Simulation summary

formula  symmetry  case  theory  remark  result
bare Ru(0001)  -  reaction Ru(tmm)(CO)3 → Ru(tmm)(CO)2* + CO* (Ru(tmm)(CO)3 = tricarbonyl(trimethylenemethane)ruthenium) at a full inhibitor layer of methanethiol (bound by MeSH → CH3S* + ½ H2; 6.3 per nm²), 1.57 nm² cell, gas at 10 Pa  transition-state theory on optB88-vdW//r²SCAN+rVV10  not checked against measurements; from a constrained structure, not a true saddle; the inhibitors move aside, over an unknown barrier; the top may be a constrained point on the way into the layer; with estimated vibrations  Arrhenius activation energy of the reaction from the adsorbed state (250 °C) 1.95 eV; log10 of the rate constant of the reaction from the adsorbed state in s⁻¹ (250 °C) -5.9; log10 of the forward rate per site in s⁻¹, ignoring the reverse reaction (250 °C) -16.5
Au(111) (clean surface)  -  ordered monolayer of the thiol C12H10S (R-SH → RS* + ½ H2, R = biphenyl-4-yl), 3.92 molecules per nm², 2 per cell  optB88-vdW on rev-vdW-DF2 geometries  not checked against measurements; noisy by about 0.05 eV; without the herringbone reconstruction  work function of the uncoated surface 5.51 eV
amorphous Ga-Zn-O with Ga:Zn = 2:1  -  Ga atom (neighbours O at 1.81, 1.84, 1.86 and 1.86 Å; nearest metal Zn at 3.12 Å; 4.67 Å from the defect) at an O vacancy (charge +1; the missing O was bonded to 2 Ga and 1 Zn; nearest metals Zn at 1.6 Å, Ga at 1.7 Å, Ga at 3.1 Å, Ga at 3.3 Å and Ga at 3.3 Å)  DFT (r2SCAN)  not checked against measurements; a learned potential made the glass; this method's Ga and In couplings were 30 to 70% too small in two measured radicals; the isotropic part lacks core polarization; this form is never the stable one in HSE06  isotropic ⁶⁹Ga hyperfine coupling 48.5 MHz; principal ⁶⁹Ga hyperfine value (smallest in size) 46.8 MHz; principal ⁶⁹Ga hyperfine value (middle in size) 47.2 MHz; principal ⁶⁹Ga hyperfine value (largest in size) 51.5 MHz
IrAl  No. 221  freestanding (111) thin film (t = 3.03 nm), 35 atomic layers, both faces Al-terminated, 300 K, current along [10-1], by projection on atomic spheres  DFT (r2SCAN)  -  share of the ballistic conductance (layer 13 from the top, Al) 0.1 %; share of the ballistic conductance (layer 14 from the top, Ir) 4.4 %; share of the ballistic conductance (layer 15 from the top, Al) 0.2 %; share of the ballistic conductance (layer 16 from the top, Ir) 4.9 %; share of the ballistic conductance (layer 17 from the top, Al) 0.2 %; share of the ballistic conductance (layer 18 from the top, Ir) 5.1 %